First-principles data

## the gas-phase reaction SnH3(NHtBu) → SnH3(NH2) + Me2C=CH2
ωB97M-V//PBE0-D3(BJ) results
remark: not checked against measurements
enthalpy of activation at 298 K (one step): 273.6 kJ/mol
one-step free-energy barrier, ΔG‡, at T = 298 K and p = 1 bar: 273 kJ/mol
one-step free-energy barrier, ΔG‡, at T = 500 K and p = 1 bar: 273 kJ/mol
one-step free-energy barrier, ΔG‡, at T = 700 K and p = 1 bar: 272 kJ/mol

## atomic F adsorbed on α-cristobalite SiO2(101) with 4.9 OCH3 per nm², coverage 0.61 per nm², reacted: HF (with H from the surface, unbound)
ωB97M-V//r²SCAN+rVV10 results
remark: not checked against measurements; other products may be lower
energy change on reactive adsorption of the gas-phase molecule (negative if exothermic): -2.01 eV